DFT results

Stillinger-Weber (force field) predicts that Zn₂SSe (P4̄m2) (uniaxially strained by -1.5% along [100], zero transverse strain) has a frequency of the lowest Γ-point optical mode (negative values denote imaginary frequencies) of 138.0 cm^-1.
PBE predicts that Al₂CoCu (Fm3̄m) has a frequency of the lowest Γ-point optical mode (negative values denote imaginary frequencies) of 151.9 cm^-1.